rhombohedral MgVN<sub>2</sub> (R-3m, No. 166) / PBEsol / B<sub>0</sub>: 235 GPa